{"formula": "Sr₄P₂HBr", "sg": "R3̄m, #166", "xc": "DFT-HSE06", "remark": "doubtful: it includes the strain energy of another functional's geometry", "E_f [eV per atom]": -1.3}
{"formula": "SnCaBa₂Se₂S₂", "sg": "P2/m, #10", "xc": "PET-MAD-S 1.6 (machine-learned potential)", "E_f [eV per atom]": -1.9}
{"formula": "Zr4Ti4Si3Ge", "sg": "I4mm", "xc": "MS1", "remark": "doubtful: it includes the strain energy of another functional's geometry", "E_f [eV per atom]": -0.7}
{"formula": "MgCd3Te4", "sg": "Pmm2", "xc": "AM05", "E_f [eV per atom]": -0.5}
{"formula": "Al₂Au₂Se₃S", "sg": "Pm, #6", "xc": "r2SCAN+D3(BJ)", "E_f [eV per atom]": -0.7}
{"formula": "Sc2Pt4Cu2B", "sg": "I4/mmm", "xc": "SevenNet-0 (machine-learned potential)", "E_f [eV per atom]": -0.8}
{"formula": "GaY₃N", "sg": "Pm3̄m, #221", "xc": "DFT-HSE06", "E_f [eV per atom]": -1.1}
{"formula": "ordered PdAl₁.₇₅In₀.₂₅", "sg": "P4̄3m, #215", "xc": "TPSS", "remark": "doubtful: it includes the strain energy of another functional's geometry", "E_f [eV per atom]": -0.5}
{"formula": "Ru₂NbHf₃", "sg": "I4̄m2, #119", "xc": "DFT-PBEsol", "E_f [eV per atom]": -0.4}
{"formula": "SnInAgHf", "sg": "Pmmm, #47", "xc": "OFR2", "E_f [eV per atom]": -0.1}
{"formula": "NbTaGe", "sg": "Fmmm, #69", "xc": "optB86b-vdW", "E_f [eV per atom]": -0.3}
{"formula": "Al₃BN₂P₂", "sg": "Cm, #8", "xc": "rSCAN", "remark": "doubtful: it includes the strain energy of another functional's geometry", "E_f [eV per atom]": -0.8}
{"formula": "ordered Si₀.₃₇₅Ge₀.₆₂₅", "sg": "R3m, #160", "xc": "vdW-DF-C09", "E_f [eV per atom]": 0.0}
{"formula": "SnHfSe₂Te₂", "sg": "C2/m, #12", "xc": "optB88-vdW", "E_f [eV per atom]": -0.7}
{"formula": "HfBa₂Se₄", "sg": "I4/mmm, #139", "xc": "DFT-PBEsol", "E_f [eV per atom]": -1.7}
{"formula": "Na₄KRbH₆", "sg": "C2/m, #12", "xc": "r2SCAN+D4", "E_f [eV per atom]": -0.3}